DFT results

We ran AK13 on STe2Zn3 in P3m1, #156 (+1% uniaxial deformation along [1-100], cell otherwise fixed) and found that its electron band mass is 0.28 m_e.

We ran mBJ on β-SnSe in Cmcm and found that its electron band mass is 0.21 m_e.

We ran r2SCAN on magnesium tetraboride in Pnma, #62 ((001)-plane biaxial strain: +2.4%) and found that its electron band mass is 0.44 m_e.

When MgIn2HfO6 in R-3 is calculated with HSE06, the electron band mass is 0.35 m_e.

We ran AM05 on CdPb4S3Se2 in R3m, #160 (remark: doubtful) and found that its electron band mass is 0.15 m_e.

When Cd3Mg3SSe5 in P3m1 is calculated with M06-SX, the electron band mass is 0.17 m_e.

When carbon dioxide in Pbcn, #60 (at 4 gigapascals) is calculated with HISS, the electron band mass is 0.77 m_e.

We ran GLLB-SC on Cs3Se4Ta in I-42m, #121 (at 1.5 gigapascals) and found that its electron band mass is 1.17 m_e.